Computed values

With r2SCAN, we obtain for GaAuSc4C2 (space group P-6m2) a Fermi-level DOS projected onto Sc 3d orbitals (per eV per Sc atom) of 0.67, a Fermi-level DOS projected onto Au 5d orbitals (per eV per Au atom) of 0.031, a Fermi-level DOS projected onto Ga 4s orbitals (per eV per Ga atom) of 0.036, a Fermi-level DOS projected onto Ga 4p orbitals (per eV per Ga atom) of 0.37 and a Fermi-level DOS projected onto C 2p orbitals (per eV per C atom) of 0.057.
With r2SCAN, we obtain for AlCu2 (space group P-3m1) a Fermi-level DOS projected onto Cu 3d orbitals (per eV per Cu atom) of 0.073 and a Fermi-level DOS projected onto Al 3p orbitals (per eV per Al atom) of 0.32.
With r2SCAN, we obtain for YK2Cs3F9 (space group P-3m1) a Fermi-level DOS projected onto Y 4d orbitals (per eV per Y atom) of 0.002 and a Fermi-level DOS projected onto F 2p orbitals (per eV per F atom) of 0.82.
With r2SCAN, we obtain for Co7Mn2Y3 (space group R-3m) a Fermi-level DOS projected onto Y 4d orbitals (per eV per Y atom) of 0.34, a Fermi-level DOS projected onto Mn 3d orbitals (per eV per Mn atom) of 0.21 and a Fermi-level DOS projected onto Co 3d orbitals (per eV per Co atom) of 0.67.